Calculated properties

According to PBEsol, the (010) surface of Cd2HgS2Te (Imm2) (12.9 Å film) has a conduction band minimum below the vacuum level of 4.5 eV.
According to HSE06, the (11-20) face of VMnCsCl6 (P312) (9.5 Å slab) has a conduction band minimum below the vacuum level of 5.0 eV.
At the PBEsol level, the (110) surface of RbInPo (Cmcm) (8.9 Å film) shows a conduction band minimum below the vacuum level of 3.6 eV.
At the r2SCAN+SOC level, the (11-20) face of HgLiKF6 (P312) (8.1 Å slab) (remark: doubtful: the cells may differ in a second way, such as a distortion that only some of them made, so their differences needn't come from the stated change) shows a conduction band minimum below the vacuum level of 7.7 eV.
According to PBEsol, the (010) face of Ti2ZrGeO8 (Cmm2) (9.9 Å slab) has a conduction band minimum below the vacuum level of 6.0 eV.
According to r2SCAN, the (010) surface of Y3Sc2AlN6 (C2/m) (14.7 Å film) has a conduction band minimum below the vacuum level of 2.2 eV.
At the LDA level, a sheet of InBi3Sb2Te9 (Cm) (1 ML) (remark: doubtful) shows a conduction band minimum below the vacuum level of 4.7 eV.
According to PBEsol+U, the (001) face of TiGeO4 (P21/c) (4.9 Å slab) has a conduction band minimum below the vacuum level of 4.2 eV.
At the r2SCAN+SOC level, the (010) face of Ag2CaGeF8 (Cmmm) (11.4 Å slab) shows a conduction band minimum below the vacuum level of 4.1 eV.
At the vdW-DF2 level, the (110) face of PtSr2H6 (Cmce) (5.1 Å slab) shows a conduction band minimum below the vacuum level of 2.4 eV.
At the HISS level, the (001) face of TlIO4 (I41/a) (12.6 Å slab) shows a conduction band minimum below the vacuum level of 4.3 eV.
At the HISS level, a sheet of AlNaP2Se6 shows a conduction band minimum below the vacuum level of 3.5 eV.
At the HSE12s level, the (010) face of Zn2MgTe3 (Cc) (13.2 Å slab) shows a conduction band minimum below the vacuum level of 3.1 eV.
According to r2SCAN+SOC, the (100) face of K3F2Br (Immm) (4.3 Å slab) has a conduction band minimum below the vacuum level of 0.8 eV.
At the LDA level, a sheet of ZrTeS4 (C2/m) (3 ML) shows a conduction band minimum below the vacuum level of 5.1 eV.
At the HISS level, the (11-20) face of Ga4BP5 (R3m) (7.4 Å slab) shows a conduction band minimum below the vacuum level of 4.0 eV.